First-principles data

## isolated neutral K–Ir atom pair, lowest potential curve found, separated-atom asymptote set to zero
scalar-relativistic MP2 results
remark: not checked against measurements; lacks spin-orbit coupling, which matters here
V(r = 1 Å): 137.3 eV
V(r = 1.1 Å): 85.25 eV
V(r = 1.2 Å): 53.15 eV
V(r = 1.3 Å): 32.74 eV
V(r = 1.4 Å): 19.62 eV
V(r = 1.8 Å): 1.181 eV

## CHCHCHC* dissociation to CCHCHC* + H* at the (211) surface of rhodium
optB88-vdW//rev-vdW-DF2 results
remark: not checked against measurements
reaction energy with each species adsorbed separately: 0.01 eV

## zinc-blende InP, iridium-on-indium substitution, M_tot = 0 μ_B at q = +2, M_tot = 1 μ_B at q = +1
DFT (r2SCAN) results
remark: such values missed their lab check
lattice relaxation energy in charge state +2, starting from the relaxed structure of charge state +1: 0.14 eV
SHR in charge state +2, from the geometry of charge state +1: 9.0
effective phonon frequency ħΩ for charge state +2 in the +2/+1 configuration coordinate diagram: 14 meV
lattice relaxation energy in charge state +1, starting from the relaxed structure of charge state +2: 0.15 eV
SHR in charge state +1, from the geometry of charge state +2: 9.1
effective phonon frequency ħΩ for charge state +1 in the +2/+1 configuration coordinate diagram: 15 meV

## single Cl-for-O substitution in an amorphous oxide with cation composition In:Ga:Zn = 1:3:2, site: O, original bonds: O–Ga 1.82 Å, O–Ga 1.88 Å, O–Zn 1.94 Å
hybrid DFT (HSE06) results
remark: a learned potential made the glass; not checked against measurements; one site in one model; the ion has left its site, so it's more like an interstitial near a neutral vacancy
trap depth Ec − Et (+/-): -0.31 eV

## gas-phase dissociative electron attachment e⁻ + Zn(SiMe3)2 → Zn(SiMe3)⁻ + SiMe3
r2SCAN-D4//ωB97X-D3(BJ) results
remark: not checked against measurements
thermodynamic threshold energy at 0 K: 1.78 eV

## (In,Ta)-codoped ZrO2 in the non-polar Pbcn phase, with In on 12.5% and Ta on 12.5% of cation sites, σ = 0, single SQS configuration, Zr24In4Ta4O64
r2SCAN+rVV10 results
V per cation: 36.61 Å^3

## AsCl3 adsorbed on hydroxylated α-Al2O3(0001) with 15.3 × 10¹⁴ bridging OH per cm², molecular adsorbate, areal density 0.73 nm⁻²
RPBE-D3//r2SCAN+rVV10 results
remark: not checked against measurements
adsorption energy E_ads (negative = exothermic): -0.83 eV

## two-HF pathway for Ti–O cleavage in the Ti(OH)3-OTi(OH)3 model of TiO2 in aqueous solution, extra explicit H2O: 3, etchant: 1 mol/L, preassociated, pathway: metal binds incoming ligand first
LC-ωPBE-D3(BJ)/SMD//B3LYP-D4 results
remark: this method missed its lab check; includes the metal's uptake of water; the metal may hold too few waters; forms with a further bridge, which can be much lower, were left out
Gibbs energy ΔG at 25 °C of the third intermediate referenced to the separated reactants (uncleaved bond, new ligand other than water at the metal centre): -61.2 kJ mol⁻¹
ΔG_TS4 relative to the sum of the isolated reactants (H transfer, T = 25 °C): -29.4 kJ mol⁻¹
Gibbs energy of the fourth intermediate relative to the separated reactants (with the bond whole and a new group other than water on the metal, 25 °C): -36.5 kJ/mol
Gibbs energy change from the separated reactants to the fifth transition state (Ti–O bond rupture) at 25 °C: -33.0 kJ mol⁻¹
Gibbs energy ΔG of the post-reactive complex relative to the reactants at infinite separation (25 °C): -42.3 kJ mol⁻¹